Calculated properties

At the r²SCAN level, BaIr3Zn2 in P6/mmm shows an unscreened Drude plasma frequency ħω_p of 3.75 eV, a minimum Drude plasma frequency over polarization directions of 3.62 eV, a lowest plasmon frequency of 12.53 eV, a LSPR quality factor −ε′/ε″ (λ = 633 nm) of 0.39, a solar absorptance αs (opaque) of 34 % and a luminous transmittance of a 10 nm thick film of 21 %.
At the r²SCAN level, ScTi2AlN in P4/mmm shows a ħω_p of 3.52 eV, an rms electron group velocity at EF of 2.98 ×10⁵ m/s, a ρ0λ product of 12.7 ×10⁻¹⁶ Ω m², a minimum plasma frequency of 3.33 eV, a max. plasma freq. of 3.88 eV and a ρ0λ along the best axis of 11.4 ×10⁻¹⁶ Ω m².
At the r2SCAN+U level, LiInMo3O8 in P3m1 shows a shear modulus μ of 93.2 GPa, an E of 240 GPa, a Poisson's ratio ν of 0.29, a volumetric mass density of 6.23 g/cm3, a bulk modulus (K) of 186 GPa and a Ranganathan–Ostoja-Starzewski anisotropy index of 0.30.
At the r²SCAN level, MoCrCo in Imma shows a nearest-neighbour Cr–Cr distance of 2.31 Å, a nearest-neighbour Cr–Co distance of 2.37 Å and a nearest-neighbour Mo–Co distance of 2.74 Å.
At the r²SCAN level, Zr4Zn3 in I4/mmm shows an imaginary dielectric function ε2 (interband only) at 3 eV of 18 and an imaginary dielectric function ε2 (interband only) at 5 eV of 8.4.
According to r²SCAN, V3Cr in Immm has a nearest-neighbour V–Cr distance of 2.48 Å.
According to r²SCAN, MgRhAgIn in F-43m has a ΔEf of -0.34 eV per atom.
According to r²SCAN, Y2Co2Al in Cmmm has a magnetic moment per atom of 0.00 Bohr magnetons per atom.